Formula; System; Method; Remark; Joint adsorption energy of the two molecules in the pre-reaction state, bound if negative [eV]; Overall reaction energy, from separated reactants to separated products [eV]; Reaction energy excluding product desorption (separated reactants to adsorbed products) [eV]; Overall ΔE for desorbing the two volatile by-products [eV]
α-cristobalite SiO2(101) with 4.9 single silanols per nm²; "reaction O-AlCl2* + H2O + H2O → O-AlCl(OH)* + HCl + H2O (co-reactant's ligand exchange; following O-H* + AlCl3 → O-AlCl2* + HCl; the grafted Al is bonded to one O and one OH of the surface), 1.63 nm² cell"; RPBE//r2SCAN+rVV10; not checked against measurements; -1.17; 0.09; -0.14; 0.23